Calculations on a Bi atom occupying an Al lattice site in α-aluminum(III) oxide (charge -1, spin 1/2, about C3 symmetry, nucleus: Al with 6 O at 1.80 to 1.99 Å, 3.92 Å from the atom with the most spin, mean of 3 alike) with HSE06 hybrid DFT (remark: the isotropic part lacks core polarization) yield a ²⁷Al principal hyperfine constant A_ii (smallest in magnitude) of 3.45 MHz, a principal ²⁷Al hyperfine coupling of second-largest magnitude of 3.87 MHz and a principal ²⁷Al hyperfine coupling of largest magnitude of 5.18 MHz. Calculations on SiHI3* → SiI3* + H* on the Si-terminated (10-11) surface of hexagonal MoSi2 with harmonic transition-state theory on optB88-vdW//rev-vdW-DF2 (remark: the same calculation in rev-vdW-DF2 missed its lab check on barriers; the surface itself rearranges; an adsorbate has partly split; the saddle is mainly another motion than the bond's breaking; further bonds break past the saddle) yield a log10 k_b (s⁻¹ per site, unit coverages) at 300 °C of 1.8. Calculations on the ligand transfer F* + CH3COOH → CH3COO* + HF, which hands CH3COO to a top Si atom (originally bonded to 3 O and 1 F) on α-cristobalite SiO2(101) at a surface fluorine density of 4.9 nm⁻² (1.63 nm² supercell) with RPBE//r²SCAN+rVV10 (remark: not checked against measurements) yield an E_ads of the reactant prior to reaction (more negative = stronger binding) of 0.10 eV, an energy of reaction between the separated reactants and the separated products of 0.75 eV, a reaction energy from the separated reactants to the adsorbed products, before desorption of 0.64 eV and a desorption energy of the product molecule of 0.12 eV. Calculations on the recoil ejection of HfBr from the surface of monoclinic HfO2(-111), initially bare, with O replaced by 2 Br at 0.8 per nm² (whole HfBr group kicked away from the surface along its normal, ligands shared with neighbours included, 6 Hf-O and 1 Br-Hf surface bonds, Hf 2.67 Å below the topmost atom, 1.31 nm² slab cell at 0 K) with r²SCAN+rVV10 on r²SCAN geometries (remark: not checked against measurements) yield an E_removal (neutral HfBr to infinite separation, unrelaxed) of 22.17 eV. With DFT (PBEsol), we obtain for (Zn, Si)-codoped w-Al0.67Sc0.33N with Zn on 2.08% and Si on 2.08% of cation sites (unstressed, one Al30Sc16SiZnN48 SQS, +P to −P along the lowest unconstrained path located, 48 f.u. switched) (remark: not checked against measurements) a ΔE_sw (switching barrier) of 59.2 meV per formula unit. With PBEsol at r²SCAN's lattice, we obtain for the Si_Y–V_O pair in cubic Y2O3 (charge +2, C1 symmetry, local vibrational mode: the highest of 4) (remark: its lab check passed, but had no case like this) a harmonic wavenumber of 763 cm-1. Calculations on an extra S atom in amorphous Ti35Al15N50 (in one cell, at the highest saddle of the easiest endless path, with nearby atoms Ti 2.33, Ti 2.41, Ti 2.43, Ti 2.60, N 2.61, N 2.66, Ti 2.96 Å away, without zero-point energy) with r2SCAN meta-GGA (remark: not checked against measurements; the glass itself settled at a saddle, which makes this unsure; for H in metallic glasses such barriers are mostly above the measured ones; a learned potential made the glass) yield an activation energy of permeability (per atom, from triplet-state S2 gas) of 1.68 eV. Calculations on an O atom (bonded to 2 Ga and 1 Zn; 3.47 Å from the defect) at an O vacancy holding one H (charge +1; as H on metal; the missing O was bonded to 2 Ga and 2 Zn; nearest metals Zn at 1.9 Å, Ga at 1.9 Å, Zn at 2.4 Å, Ga at 2.4 Å and Zn at 3.4 Å) in non-crystalline Ga-Zn oxide of metal composition Ga:Zn = 2:1 with r2SCAN meta-GGA (remark: not checked against measurements; a learned potential made the glass; without the cell's charged background, about 0.2 eV higher per unit of positive charge; with the core hole its sign may differ) yield an initial-state ΔBE(O 1s) vs. the O mean in the defect-free film of 0.30 eV and an initial-state O 1s core-level shift (CLS) from the same atom's binding energy in the pristine structure of 0.00 eV. Calculations on the wet-etch step in which aqueous F⁻ breaks the Si-O bond of the SiO2 cluster model SiF3-OSiH3 (no further explicit solvent waters, etchant at 1 M, associative pathway) with ωB97M-V/SMD//B3LYP-D4 (remark: this method missed its lab check; the vibrations don't confirm a saddle; with so few waters the separated reactants lie too high, so the etchant seems too reactive) yield an electronic energy of the first saddle point (Si–F bond formation) measured from the separated reactants of -5.7 kJ/mol. Calculations on ferroelectric orthorhombic (Pca2_1) Hf0.5Zr0.5O2(111) sandwiched between short-circuited Ir(111) electrodes (6 cation planes thick, ordered alloy, fcc Ir strained to fit the film, abrupt single-domain model, polarization counted from cubic fluorite, with 1/2 O removed and 1/2 F added for each outermost cation at its top interface) with PBEsol with a finer k-mesh on r²SCAN+rVV10 geometries (remark: not checked against measurements) yield an energy of the up-polarized state relative to the down-polarized state of -0.06 J/m^2. Calculations on gaseous TaCl2Br3 (name: tribromodichlorotantalum) with binary-encounter-Bethe (BEB) theory on G0W0 levels//ωB97X-D3(BJ) (remark: not checked against measurements) yield a maximum total ionisation cross section by electron impact of 23.9 Å² and an electron energy E_max at peak ionization cross section of 64 eV. With r²SCAN+rVV10//rev-vdW-DF2, we obtain for (CH3)3CNH2 adsorbed on Ir(111) precovered with 1.9 (MeCp) per nm² (1.61 nm² cell) (remark: the same calculation in rev-vdW-DF2 missed its lab check on clean surfaces) an adsorption energy (negative values indicate binding) of -1.52 eV. With HSE06 hybrid DFT, we obtain for a Si vacancy near the Si3N4/Si(111) interface (in Si, d = 4.6 Å from interface 1, site CN = 4 (Si), E_F − E_V(Si) = 0, referenced to Si) (remark: one site in one model; a nearby site is lower; a lower state of another sort isn't counted; not checked against measurements) an E^f (q = +2) of 4.10 eV, an E^f (q = +1) of 3.78 eV, an E^f (q = 0) of 3.79 eV and an E^f (q = -1) of 4.59 eV. Calculations on fluorinated anatase TiO2(101), with 5.2 terminal F and 5.2 bridging F per nm², after adsorbing 5.2 HF per nm² (1.16 nm² supercell) with r²SCAN+rVV10 (remark: a rebuilt layer, which a real surface needn't reach) yield a back bonds broken per computational cell of 30. Calculations on the mean spectrum of 8 random O atoms in amorphous Ga2O3 (a-Ga2O3) (quenched structure 7, no defects, broadening of 1 eV, energy axis shifted so the ZnO peak matches experiment) with r²SCAN with half a core hole (remark: not checked against measurements; a learned potential made the glass) yield a maximum cross-section σ_max of the 1st of 2 O K-edge absorption peaks of 0.96 Mb and an O K-edge XANES peak height (absolute cross section, 2nd of 2 peaks) of 0.98 Mb. Calculations on the elementary step CH2C(OH)CHCO* + * → CH2C(O)CHCO* + H* on Pt(111) with r²SCAN+rVV10//rev-vdW-DF2 (remark: the same calculation in rev-vdW-DF2 missed its lab check) yield an E_a from the adsorbed reactant of 0.63 eV and a transition-state level on the energy profile, with the gas-phase reactant as zero of -2.74 eV. With HSE06 (partly with r²SCAN force constants) + T-matrix and Boltzmann transport, we obtain for Ge on Zn's site in ZnTe (F-43m) (neutral, 1e20 defects/cm³) (remark: the same calculation in r2SCAN missed its lab check; from a small supercell, whose images affect the defect strongly) a mean phonon-defect scattering rate τ⁻¹ at 0.5 THz from the force-constant perturbation V_K alone of 1.7 ns⁻¹, a mean phonon-defect scattering rate τ⁻¹ at 1 THz from the force-constant perturbation V_K alone of 200 ns⁻¹, a mean phonon-defect scattering rate τ⁻¹ at 1.5 THz from the force-constant perturbation V_K alone of 61 ns⁻¹ and a mean phonon-defect scattering rate τ⁻¹ at 2 THz from the force-constant perturbation V_K alone of 36 ns⁻¹. Calculations on gaseous Cr(C2Me2)(CO)4 (name: (2-butyne)tetracarbonylchromium) with B2GP-PLYP-D3(BJ)//ωB97X-D3(BJ) (remark: not checked against measurements) yield an IP_vert of 8.20 eV and an IP_ad of 8.15 eV. Calculations on N_O defect near the interface between amorphous Al2O3 and the amorphous InGaZnO4 beneath it (2.6 Å into the amorphous Al2O3 from interface 2, at a site bonded to 2 Al, Fermi level at the VBM of amorphous InGaZnO4, against N2 molecules and O2 molecules) with HISS (remark: one site in one model; includes a wider rearrangement of the stack; an unsure charge correction; its depth differs with its charge; not checked against measurements) yield an E^f (q = +5) of -4.76 eV. With r2SCAN meta-GGA, we obtain for a Zn atom (bonded to 4 O; 3.37 Å from the defect) at an O vacancy with one H 2.1 Å away (charge -1; as H on metal; the missing O was bonded to 1 Ga and 2 Zn; the metals nearest to the vacant site are Ga at 1.5 Å, Zn at 1.6 Å, Zn at 1.9 Å, Ga at 3.3 Å and Zn at 3.4 Å) in amorphous In-Ga-Zn oxide (In:Ga:Zn = 1:1:4) (remark: such values missed their lab check; a learned potential made the glass; it may ionize in a larger cell; metals trap two of the electrons, and in HSE06 such forms are almost never as stable as charge +1) a QCC C_Q for Zn-67 of 25.3 MHz and an electric field gradient asymmetry parameter of 0.76. With RPBE ΔSCF on r²SCAN+rVV10 geometries, we obtain for a Cl atom (in Cl4Ta; bonded to Ta, and to 2 Ru of the surface) of reacted TaCl5 (split into Cl4Ta (on Al and Ru) and Cl (on Al and Ru)) on bare RuAl(110) surface (at a coverage of 1.00/nm²) (remark: not checked against measurements; other products may be lower) a ΔE_B(Cl 2p3/2) + Φ(adsorbate-free surface), relative to the average over 5 Cl bonded to Ta in gaseous TaCl5 of -2.51 eV. Calculations on the band of the antisymmetric N-H stretch of NH2 bonded to Si (one mode per cell) at the reacting site after the step N-H* + HfBr4 → N-HfBr3* + HBr on β-Si3N4(0001) with 6.0 NH2/nm² and 6.0 NH/nm² (1.5 nm² surface cell) with rev-vdW-DF2 (remark: not checked against measurements; the product may have lower forms) yield an infrared band strength per cell for out-of-plane polarisation of 1.4 km/mol. Calculations on the gas-phase ligand exchange SiF4 + BBr3 → SiBrF3 + BBr2F with transition-state theory with Eckart tunneling on ωB97M-V//ωB97X-D3(BJ) (remark: not checked against measurements) yield a log10 of the bimolecular rate constant in cm³/(molecule·s) at 100 °C (high-pressure limit) of -29.8, a log10 of the bimolecular rate constant in cm³/(molecule·s) at 200 °C (high-pressure limit) of -26.5, a log10 of the bimolecular rate constant in cm³/(molecule·s) at 300 °C (high-pressure limit) of -24.3 and a log10 of the bimolecular rate constant in cm³/(molecule·s) at 400 °C (high-pressure limit) of -22.8. Calculations on an O atom (bonded to 4 In; 2.79 Å from the defect) at interstitial H (charge +1; as a hydroxyl; nearest metals Ga at 2.4 Å, Ga at 2.7 Å, In at 2.8 Å, In at 2.8 Å and In at 2.8 Å) in amorphous In-Ga oxide (In:Ga = 1:1) with r2SCAN meta-GGA (remark: not checked against measurements; a learned potential made the glass; without the cell's charged background, about 0.2 eV higher per unit of positive charge; with the core hole its sign may differ) yield an initial-state ΔBE(O 1s) vs. the O mean in the defect-free film of 0.44 eV and an initial-state O 1s core-level shift (CLS) from the same atom's binding energy in the pristine structure of 0.28 eV.